Crystal  System  Method  Remark  Vertical CTL (+1 → 0) referenced to the VBM of a-HfO2 [eV]  Energy gained by relaxing the defect in charge state 0 from the geometry of charge state +1 [eV]  Vertical CTL (0 → +1) referenced to the VBM of a-HfO2 [eV]  Energy gained by relaxing the defect in charge state +1 from the geometry of charge state 0 [eV]  ΔQ between the relaxed geometries of charge states +1 and 0 [amu^½ Å]
an O vacancy near the interface of amorphous HfO2 on amorphous Al2O3  0.9 Å into the amorphous Al2O3 from interface 1, at a site bonded to 2 Al + 1 Hf  HSE06  one site in one model; a metastable level; this method missed its lab check  4.63  1.26  1.96  1.40  3.7